| Formula | Space group | Method | Energy of formation [eV/atom] |
|---|---|---|---|
| Nb₅S₂ | I4/mmm | r2SCAN+D4 | -0.7 |
| Rh5Ga2Ge | Pbam | DFT-r2SCAN | -0.6 |
| DyZnAsO | P4/nmm | DFT-r2SCAN | -2.1 |
| Ba2Hf3O8 | C2/m | DFT-r2SCAN | -3.6 |